Task: estimate the LDA result for polar orthorhombic (Pca21) ZrO2 with Co on 3.12% of the cation sites and compensating vacancies on 1.56% of the O sites (stress-free, one quasi-random Zr31CoO63 cell, uniform polarization reversal through the tetragonal structure) (remark: the same calculation in r2SCAN+rVV10 missed its lab check; real films switch at far lower fields).
Answer: intrinsic coercive field from the maximum slope of the switching path, forward 8.2 MV/cm and intrinsic coercive field from the maximum slope of the switching path, backward 7.3 MV/cm

Q: What does PBEsol give for gadolinium- and scandium-doped Pca2_1 Hf0.5Zr0.5O2 with the two dopants on 3.12% and 3.12% of the cation sites respectively and 1.56% of the O sites vacant for charge compensation (stress-free, one SQS (Hf15Zr15GdScO63), homogeneous switching, polar layers become spacers and spacers become polar) (remark: the same calculation in r2SCAN+rVV10 missed its lab check; another path to the same state is lower; real films switch at far lower fields)?
A: The intrinsic coercive field from the maximum slope of the switching path, forward is 15.8 MV/cm and the intrinsic coercive field from the maximum slope of the switching path, backward is 13.0 MV/cm.

Q: What does r2SCAN+rVV10 give for polar orthorhombic (Pca21) Hf0.5Zr0.5O2 with Ca on 3.12% of the cation sites and compensating vacancies on 1.56% of the O sites ((111) film at +1% biaxial strain, one quasi-random Zr16Hf15CaO63 cell, uniform polarization reversal with the polar and spacer layers swapping roles) (remark: this method missed its lab check; real films switch at far lower fields)?
A: The intrinsic coercive field from the maximum slope of the switching path, forward is 10.0 MV/cm and the intrinsic coercive field from the maximum slope of the switching path, backward is 10.1 MV/cm.

Task: estimate the r2SCAN result for polar Pca2₁ Hf0.5Zr0.5O2 with cation-site fractions of 12.5% In and 12.5% Ta (cell relaxed to zero stress, single Hf12Zr12In4Ta4O64 SQS, all units switched together through Pbcm, oxygen penetrating the cation planes) (remark: the same calculation in r2SCAN+rVV10 missed its lab check; real films switch at far lower fields).
Answer: intrinsic coercive field from the maximum slope of the switching path, forward 18.0 MV/cm and intrinsic coercive field from the maximum slope of the switching path, backward 16.3 MV/cm

Q: What does r2SCAN give for wurtzite GaN containing 25 at.% scandium relative to total cations (film orientation (0001), biaxial strain 0%, one Ga36Sc12N48 SQS, switching path: uniform, via layered hexagonal) (remark: the same calculation in r2SCAN+rVV10 missed its lab check; real films switch at far lower fields)?
A: The intrinsic coercive field from the maximum slope of the switching path, forward is 30.2 MV/cm and the intrinsic coercive field from the maximum slope of the switching path, backward is 30.5 MV/cm.

Task: estimate the PBEsol result for polar orthorhombic (Pca21) HfO2 with Mg on 3.12% of the cation sites and compensating vacancies on 1.56% of the O sites ((111) film at +2% biaxial strain, one quasi-random Hf31MgO63 cell, uniform polarization reversal through the tetragonal structure) (remark: the same calculation in r2SCAN+rVV10 missed its lab check; the tetragonal structure is distorted; real films switch at far lower fields).
Answer: intrinsic coercive field from the maximum slope of the switching path, forward 12.8 MV/cm and intrinsic coercive field from the maximum slope of the switching path, backward 10.0 MV/cm

Task: estimate the r2SCAN+rVV10 result for polar orthorhombic (Pca21) ZrO2 with Sc on 6.25% of the cation sites and compensating vacancies on 1.56% of the O sites ((001) film, +3% biaxial strain, Zr30Sc2O63 SQS cell, homogeneous polarization switching via Pbcm with O crossing the cation planes) (remark: this method missed its lab check; real films switch at far lower fields).
Answer: intrinsic coercive field from the maximum slope of the switching path, forward 14.2 MV/cm and intrinsic coercive field from the maximum slope of the switching path, backward 13.9 MV/cm

Task: estimate the r2SCAN+rVV10 result for polar orthorhombic Hf0.75Zr0.25O2 (space group Pca2₁) (stress-free, one SQS (Hf24Zr8O64), homogeneous switching, polar layers become spacers and spacers become polar) (remark: this method missed its lab check; another path to the same state is lower; real films switch at far lower fields).
Answer: intrinsic coercive field from the maximum slope of the switching path, forward 17.4 MV/cm and intrinsic coercive field from the maximum slope of the switching path, backward 17.3 MV/cm

Task: estimate the r2SCAN result for polar orthorhombic ZrO2 (space group Pca2₁) (+2% biaxially strained (111) film, homogeneous polarization reversal along the T-phase path) (remark: the same calculation in r2SCAN+rVV10 missed its lab check; real films switch at far lower fields).
Answer: intrinsic coercive field from the maximum slope of the switching path, forward 7.9 MV/cm and intrinsic coercive field from the maximum slope of the switching path, backward 7.4 MV/cm

Q: What does PBEsol give for wurtzite Al0.75Sc0.25N containing 16.7 at.% yttrium relative to total cations (film orientation (0001), biaxial strain -2%, one Al28Sc12Y8N48 SQS, switching path: uniform, via layered hexagonal) (remark: the same calculation in r2SCAN+rVV10 missed its lab check; real films switch at far lower fields)?
A: The intrinsic coercive field from the maximum slope of the switching path, forward is 32.0 MV/cm and the intrinsic coercive field from the maximum slope of the switching path, backward is 31.5 MV/cm.

Task: estimate the LDA result for Ce-substituted Pca2₁ Hf0.5Zr0.5O2, 6.25% of cation sites ((001) film, +1% biaxial strain, Hf15Zr15Ce2O64 SQS cell, homogeneous polarization switching via the tetragonal phase) (remark: the same calculation in r2SCAN+rVV10 missed its lab check; the tetragonal structure is no minimum here, so the path may pass by others; real films switch at far lower fields).
Answer: intrinsic coercive field from the maximum slope of the switching path, forward 11.5 MV/cm and intrinsic coercive field from the maximum slope of the switching path, backward 11.3 MV/cm

Task: estimate the LDA result for Ce-substituted Pca2₁ ZrO2, 3.12% of cation sites (stress-free, one SQS (Zr31CeO64), homogeneous switching, polar layers become spacers and spacers become polar) (remark: the same calculation in r2SCAN+rVV10 missed its lab check; real films switch at far lower fields).
Answer: intrinsic coercive field from the maximum slope of the switching path, forward 9.9 MV/cm and intrinsic coercive field from the maximum slope of the switching path, backward 9.4 MV/cm